Relaxed structures from a DFT study of the solute In on the (111) surface of Rh (Fm-3m); unreconstructed, with the B step (close-packed, with a triangular microfacet), on the vicinal (332) surface with terraces 12.3 Å wide, one In per 8.0 Å of step

They can include metastable forms, forms that only their symmetry keeps from distorting, and reference structures, such as a clean host or a free molecule. Many lattices were held, and may come from another functional.

A slab (1 In and 80 Rh atoms), relaxed in PBEsol with the first 39 atoms held:
81
Lattice="8.0059 0 0 0 12.5169 0 0 0 24.5" pbc="T T F"
Rh 1.334 7.965 5.52
Rh 4.003 7.965 5.52
Rh 6.672 7.965 5.52
Rh 0 10.241 5.922
Rh 2.669 10.241 5.922
Rh 5.337 10.241 5.922
Rh 1.334 0 6.325
Rh 4.003 0 6.325
Rh 6.672 0 6.325
Rh 0 2.276 6.727
Rh 2.669 2.276 6.727
Rh 5.337 2.276 6.727
Rh 1.334 4.552 7.129
Rh 4.003 4.552 7.129
Rh 6.672 4.552 7.129
Rh 0 6.827 7.532
Rh 2.669 6.827 7.532
Rh 5.337 6.827 7.532
Rh 1.334 9.103 7.934
Rh 4.003 9.103 7.934
Rh 6.672 9.103 7.934
Rh 0 11.379 8.336
Rh 2.669 11.379 8.336
Rh 5.337 11.379 8.336
Rh 1.334 1.138 8.738
Rh 4.003 1.138 8.738
Rh 6.672 1.138 8.738
Rh 0 3.414 9.141
Rh 2.669 3.414 9.141
Rh 5.337 3.414 9.141
Rh 1.334 5.69 9.543
Rh 4.003 5.69 9.543
Rh 6.672 5.69 9.543
Rh 0 7.965 9.945
Rh 2.669 7.965 9.945
Rh 5.337 7.965 9.945
Rh 1.334 10.241 10.348
Rh 4.003 10.241 10.348
Rh 6.672 10.241 10.348
Rh 2.673 0.001 10.723
Rh 5.333 0.001 10.723
Rh 0 12.511 10.738
Rh 1.334 2.269 11.144
Rh 4.003 2.277 11.143
Rh 6.671 2.269 11.144
Rh 2.665 4.525 11.543
Rh 5.341 4.525 11.543
Rh 0 4.531 11.555
Rh 1.334 6.791 11.949
Rh 6.672 6.791 11.949
Rh 4.003 6.789 11.953
Rh 0 9.087 12.35
Rh 2.664 9.088 12.351
Rh 5.342 9.088 12.351
Rh 4.003 11.378 12.732
Rh 1.322 11.352 12.761
Rh 6.684 11.352 12.761
Rh 0 1.103 13.13
Rh 2.675 1.11 13.119
Rh 5.331 1.11 13.119
Rh 1.334 3.397 13.534
Rh 4.003 3.42 13.536
Rh 6.671 3.397 13.534
Rh 0 5.724 14.004
Rh 2.669 5.704 13.994
Rh 5.336 5.704 13.994
Rh 1.361 7.934 14.324
Rh 6.644 7.934 14.324
Rh 4.003 7.962 14.337
Rh 2.713 10.228 14.716
Rh 5.293 10.228 14.716
Rh 4.003 0.001 15.105
Rh 1.354 0.053 15.124
Rh 6.652 0.053 15.124
In 0 10.171 15.16
Rh 0 2.256 15.506
Rh 2.669 2.259 15.502
Rh 5.337 2.259 15.502
Rh 1.332 4.473 15.852
Rh 4.003 4.453 15.863
Rh 6.674 4.473 15.852

A slab (1 In and 80 Rh atoms), relaxed in PBEsol with the first 39 atoms held:
81
Lattice="8.0059 0 0 0 12.5169 0 0 0 24.5" pbc="T T F"
Rh 1.334 7.965 5.52
Rh 4.003 7.965 5.52
Rh 6.672 7.965 5.52
Rh 0 10.241 5.922
Rh 2.669 10.241 5.922
Rh 5.337 10.241 5.922
Rh 1.334 0 6.325
Rh 4.003 0 6.325
Rh 6.672 0 6.325
Rh 0 2.276 6.727
Rh 2.669 2.276 6.727
Rh 5.337 2.276 6.727
Rh 1.334 4.552 7.129
Rh 4.003 4.552 7.129
Rh 6.672 4.552 7.129
Rh 0 6.827 7.532
Rh 2.669 6.827 7.532
Rh 5.337 6.827 7.532
Rh 1.334 9.103 7.934
Rh 4.003 9.103 7.934
Rh 6.672 9.103 7.934
Rh 0 11.379 8.336
Rh 2.669 11.379 8.336
Rh 5.337 11.379 8.336
Rh 1.334 1.138 8.738
Rh 4.003 1.138 8.738
Rh 6.672 1.138 8.738
Rh 0 3.414 9.141
Rh 2.669 3.414 9.141
Rh 5.337 3.414 9.141
Rh 1.334 5.69 9.543
Rh 4.003 5.69 9.543
Rh 6.672 5.69 9.543
Rh 0 7.965 9.945
Rh 2.669 7.965 9.945
Rh 5.337 7.965 9.945
Rh 1.334 10.241 10.348
Rh 4.003 10.241 10.348
Rh 6.672 10.241 10.348
Rh 0 0 10.731
Rh 2.668 12.512 10.727
Rh 5.338 12.512 10.727
Rh 1.335 2.273 11.148
Rh 4.003 2.273 11.145
Rh 6.671 2.273 11.148
Rh 0 4.528 11.565
Rh 2.663 4.535 11.569
Rh 5.343 4.535 11.569
Rh 1.346 6.802 11.954
Rh 4.003 6.792 11.968
Rh 6.66 6.802 11.954
Rh 0 9.078 12.346
Rh 2.679 9.093 12.334
Rh 5.327 9.093 12.334
Rh 1.332 11.366 12.738
Rh 4.003 11.381 12.732
Rh 6.674 11.366 12.738
Rh 0 1.107 13.124
Rh 2.671 1.107 13.122
Rh 5.335 1.107 13.122
Rh 4.003 3.386 13.545
Rh 1.345 3.384 13.561
Rh 6.661 3.384 13.561
Rh 2.715 5.714 14.039
Rh 5.291 5.714 14.039
In 0 5.782 14.209
Rh 4.003 7.993 14.329
Rh 1.373 8.075 14.34
Rh 6.633 8.075 14.34
Rh 0 10.251 14.719
Rh 2.675 10.265 14.714
Rh 5.331 10.265 14.714
Rh 1.336 12.513 15.107
Rh 4.003 12.497 15.109
Rh 6.67 12.513 15.107
Rh 0 2.222 15.512
Rh 2.674 2.199 15.507
Rh 5.332 2.199 15.507
Rh 4.003 4.425 15.874
Rh 1.38 4.353 15.975
Rh 6.626 4.353 15.975

A slab (1 In and 80 Rh atoms), relaxed in PBEsol with the first 39 atoms held:
81
Lattice="8.0059 0 0 0 12.5169 0 0 0 24.5" pbc="T T F"
Rh 1.334 7.965 5.52
Rh 4.003 7.965 5.52
Rh 6.672 7.965 5.52
Rh 0 10.241 5.922
Rh 2.669 10.241 5.922
Rh 5.337 10.241 5.922
Rh 1.334 0 6.325
Rh 4.003 0 6.325
Rh 6.672 0 6.325
Rh 0 2.276 6.727
Rh 2.669 2.276 6.727
Rh 5.337 2.276 6.727
Rh 1.334 4.552 7.129
Rh 4.003 4.552 7.129
Rh 6.672 4.552 7.129
Rh 0 6.827 7.532
Rh 2.669 6.827 7.532
Rh 5.337 6.827 7.532
Rh 1.334 9.103 7.934
Rh 4.003 9.103 7.934
Rh 6.672 9.103 7.934
Rh 0 11.379 8.336
Rh 2.669 11.379 8.336
Rh 5.337 11.379 8.336
Rh 1.334 1.138 8.738
Rh 4.003 1.138 8.738
Rh 6.672 1.138 8.738
Rh 0 3.414 9.141
Rh 2.669 3.414 9.141
Rh 5.337 3.414 9.141
Rh 1.334 5.69 9.543
Rh 4.003 5.69 9.543
Rh 6.672 5.69 9.543
Rh 0 7.965 9.945
Rh 2.669 7.965 9.945
Rh 5.337 7.965 9.945
Rh 1.334 10.241 10.348
Rh 4.003 10.241 10.348
Rh 6.672 10.241 10.348
Rh 2.671 12.506 10.734
Rh 5.337 12.512 10.733
Rh 8.003 12.506 10.734
Rh 1.334 2.255 11.12
Rh 4.002 2.269 11.147
Rh 6.672 2.269 11.147
Rh 0 4.524 11.555
Rh 2.668 4.524 11.555
Rh 5.337 4.532 11.554
Rh 4.006 6.796 11.947
Rh 6.668 6.796 11.947
Rh 1.334 6.791 11.955
Rh 0 9.083 12.345
Rh 2.669 9.083 12.345
Rh 5.337 9.082 12.349
Rh 4.001 11.359 12.739
Rh 6.673 11.359 12.739
Rh 1.334 11.369 12.751
Rh 0.003 1.116 13.126
Rh 2.665 1.116 13.126
Rh 5.337 1.108 13.124
Rh 1.334 3.405 13.545
Rh 3.996 3.402 13.544
Rh 6.678 3.402 13.544
Rh 0 5.705 13.981
Rh 2.669 5.705 13.981
Rh 5.337 5.731 14.003
Rh 1.334 7.971 14.319
Rh 4.005 7.974 14.333
Rh 6.669 7.974 14.333
Rh 0 10.227 14.712
Rh 2.669 10.227 14.712
Rh 5.337 10.257 14.714
Rh 1.334 0.01 15.113
Rh 4.003 12.502 15.107
Rh 6.672 12.502 15.107
Rh 2.683 2.224 15.498
Rh 5.337 2.236 15.512
Rh 7.992 2.224 15.498
Rh 4.048 4.462 15.873
Rh 6.627 4.462 15.873
In 1.334 4.593 16.179

A slab (1 In and 81 Rh atoms), relaxed in PBEsol with the first 39 atoms held:
82
Lattice="8.0059 0 0 0 12.5169 0 0 0 24.5" pbc="T T F"
Rh 1.334 7.965 5.52
Rh 4.003 7.965 5.52
Rh 6.672 7.965 5.52
Rh 0 10.241 5.922
Rh 2.669 10.241 5.922
Rh 5.337 10.241 5.922
Rh 1.334 0 6.325
Rh 4.003 0 6.325
Rh 6.672 0 6.325
Rh 0 2.276 6.727
Rh 2.669 2.276 6.727
Rh 5.337 2.276 6.727
Rh 1.334 4.552 7.129
Rh 4.003 4.552 7.129
Rh 6.672 4.552 7.129
Rh 0 6.827 7.532
Rh 2.669 6.827 7.532
Rh 5.337 6.827 7.532
Rh 1.334 9.103 7.934
Rh 4.003 9.103 7.934
Rh 6.672 9.103 7.934
Rh 0 11.379 8.336
Rh 2.669 11.379 8.336
Rh 5.337 11.379 8.336
Rh 1.334 1.138 8.738
Rh 4.003 1.138 8.738
Rh 6.672 1.138 8.738
Rh 0 3.414 9.141
Rh 2.669 3.414 9.141
Rh 5.337 3.414 9.141
Rh 1.334 5.69 9.543
Rh 4.003 5.69 9.543
Rh 6.672 5.69 9.543
Rh 0 7.965 9.945
Rh 2.669 7.965 9.945
Rh 5.337 7.965 9.945
Rh 1.334 10.241 10.348
Rh 4.003 10.241 10.348
Rh 6.672 10.241 10.348
Rh 2.669 12.506 10.734
Rh 5.338 12.507 10.736
Rh 8.005 12.507 10.736
Rh 1.332 2.263 11.139
Rh 4.005 2.263 11.139
Rh 6.672 2.268 11.145
Rh 2.669 4.519 11.534
Rh 0 4.53 11.557
Rh 5.337 4.53 11.557
Rh 1.333 6.793 11.961
Rh 4.004 6.793 11.961
Rh 6.672 6.792 11.956
Rh 0 9.085 12.34
Rh 5.338 9.085 12.34
Rh 2.669 9.08 12.353
Rh 1.338 11.363 12.755
Rh 3.999 11.363 12.755
Rh 6.672 11.357 12.753
Rh 0 1.111 13.128
Rh 2.669 1.118 13.127
Rh 5.337 1.111 13.128
Rh 1.333 3.401 13.536
Rh 4.005 3.401 13.536
Rh 6.672 3.397 13.539
Rh 2.669 5.681 13.955
Rh 5.349 5.719 14.015
Rh 7.994 5.719 14.015
Rh 6.672 7.979 14.325
Rh 1.32 7.99 14.36
Rh 4.018 7.99 14.36
Rh 2.669 10.245 14.731
Rh 5.339 10.244 14.717
Rh 8.004 10.244 14.717
Rh 1.335 0.01 15.115
Rh 4.002 0.01 15.115
Rh 6.672 0.003 15.115
Rh 5.34 2.244 15.506
Rh 8.003 2.244 15.506
Rh 2.669 2.259 15.508
Rh 1.319 4.463 15.894
Rh 4.018 4.463 15.894
Rh 6.672 4.456 15.864
In 2.669 6.815 16.438

A slab (1 In and 81 Rh atoms), relaxed in PBEsol with the first 39 atoms held:
82
Lattice="8.0059 0 0 0 12.5169 0 0 0 24.5" pbc="T T F"
Rh 1.334 7.965 5.52
Rh 4.003 7.965 5.52
Rh 6.672 7.965 5.52
Rh 0 10.241 5.922
Rh 2.669 10.241 5.922
Rh 5.337 10.241 5.922
Rh 1.334 0 6.325
Rh 4.003 0 6.325
Rh 6.672 0 6.325
Rh 0 2.276 6.727
Rh 2.669 2.276 6.727
Rh 5.337 2.276 6.727
Rh 1.334 4.552 7.129
Rh 4.003 4.552 7.129
Rh 6.672 4.552 7.129
Rh 0 6.827 7.532
Rh 2.669 6.827 7.532
Rh 5.337 6.827 7.532
Rh 1.334 9.103 7.934
Rh 4.003 9.103 7.934
Rh 6.672 9.103 7.934
Rh 0 11.379 8.336
Rh 2.669 11.379 8.336
Rh 5.337 11.379 8.336
Rh 1.334 1.138 8.738
Rh 4.003 1.138 8.738
Rh 6.672 1.138 8.738
Rh 0 3.414 9.141
Rh 2.669 3.414 9.141
Rh 5.337 3.414 9.141
Rh 1.334 5.69 9.543
Rh 4.003 5.69 9.543
Rh 6.672 5.69 9.543
Rh 0 7.965 9.945
Rh 2.669 7.965 9.945
Rh 5.337 7.965 9.945
Rh 1.334 10.241 10.348
Rh 4.003 10.241 10.348
Rh 6.672 10.241 10.348
Rh 2.671 12.511 10.734
Rh 5.337 12.514 10.73
Rh 8.004 12.511 10.734
Rh 1.334 2.268 11.146
Rh 4.007 2.27 11.146
Rh 6.668 2.27 11.146
Rh 0 4.528 11.553
Rh 2.669 4.528 11.553
Rh 5.337 4.528 11.553
Rh 1.334 6.791 11.962
Rh 4.004 6.789 11.958
Rh 6.671 6.789 11.958
Rh 0.005 9.082 12.345
Rh 2.664 9.082 12.345
Rh 5.337 9.085 12.346
Rh 4.001 11.365 12.75
Rh 6.673 11.365 12.75
Rh 1.334 11.361 12.759
Rh 2.67 1.105 13.126
Rh 5.337 1.108 13.132
Rh 8.005 1.105 13.126
Rh 1.334 3.397 13.537
Rh 4.003 3.399 13.538
Rh 6.672 3.399 13.538
Rh 2.669 5.713 14.009
Rh 5.337 5.713 14.007
Rh 8.005 5.713 14.009
Rh 1.334 7.963 14.332
Rh 4.005 7.958 14.327
Rh 6.669 7.958 14.327
Rh 2.712 10.207 14.727
Rh 5.337 10.229 14.718
Rh 7.962 10.207 14.727
Rh 1.334 0.048 15.14
Rh 4.008 0.005 15.119
Rh 6.667 0.005 15.119
Rh 2.675 2.256 15.505
Rh 5.337 2.253 15.505
Rh 7.999 2.256 15.505
Rh 1.334 4.464 15.859
Rh 4.004 4.465 15.862
Rh 6.671 4.465 15.862
In 1.334 10.625 17.015

A slab (1 In and 81 Rh atoms), relaxed in PBEsol with the first 39 atoms held:
82
Lattice="8.0059 0 0 0 12.5169 0 0 0 24.5" pbc="T T F"
Rh 1.334 7.965 5.52
Rh 4.003 7.965 5.52
Rh 6.672 7.965 5.52
Rh 0 10.241 5.922
Rh 2.669 10.241 5.922
Rh 5.337 10.241 5.922
Rh 1.334 0 6.325
Rh 4.003 0 6.325
Rh 6.672 0 6.325
Rh 0 2.276 6.727
Rh 2.669 2.276 6.727
Rh 5.337 2.276 6.727
Rh 1.334 4.552 7.129
Rh 4.003 4.552 7.129
Rh 6.672 4.552 7.129
Rh 0 6.827 7.532
Rh 2.669 6.827 7.532
Rh 5.337 6.827 7.532
Rh 1.334 9.103 7.934
Rh 4.003 9.103 7.934
Rh 6.672 9.103 7.934
Rh 0 11.379 8.336
Rh 2.669 11.379 8.336
Rh 5.337 11.379 8.336
Rh 1.334 1.138 8.738
Rh 4.003 1.138 8.738
Rh 6.672 1.138 8.738
Rh 0 3.414 9.141
Rh 2.669 3.414 9.141
Rh 5.337 3.414 9.141
Rh 1.334 5.69 9.543
Rh 4.003 5.69 9.543
Rh 6.672 5.69 9.543
Rh 0 7.965 9.945
Rh 2.669 7.965 9.945
Rh 5.337 7.965 9.945
Rh 1.334 10.241 10.348
Rh 4.003 10.241 10.348
Rh 6.672 10.241 10.348
Rh 0 12.509 10.74
Rh 2.672 12.512 10.731
Rh 5.334 12.512 10.731
Rh 1.337 2.273 11.144
Rh 4.003 2.27 11.145
Rh 6.669 2.273 11.144
Rh 0 4.528 11.553
Rh 2.669 4.528 11.553
Rh 5.337 4.528 11.553
Rh 1.336 6.789 11.958
Rh 4.003 6.789 11.957
Rh 6.67 6.789 11.958
Rh 0 9.08 12.335
Rh 2.667 9.087 12.348
Rh 5.339 9.087 12.348
Rh 1.333 11.365 12.753
Rh 4.003 11.363 12.755
Rh 6.673 11.365 12.753
Rh 0 1.104 13.129
Rh 2.67 1.115 13.119
Rh 5.335 1.115 13.119
Rh 1.332 3.395 13.539
Rh 4.003 3.401 13.539
Rh 6.674 3.395 13.539
Rh 0 5.715 14.012
Rh 2.668 5.715 14.008
Rh 5.338 5.715 14.008
Rh 1.337 7.966 14.325
Rh 4.003 7.965 14.326
Rh 6.669 7.966 14.325
Rh 0 10.205 14.729
Rh 2.674 10.225 14.721
Rh 5.331 10.225 14.721
Rh 1.357 0.01 15.137
Rh 4.003 0.004 15.111
Rh 6.649 0.01 15.137
Rh 0 2.254 15.513
Rh 2.67 2.253 15.502
Rh 5.335 2.253 15.502
Rh 1.336 4.464 15.861
Rh 4.003 4.465 15.861
Rh 6.67 4.464 15.861
In 0 11.363 17.179
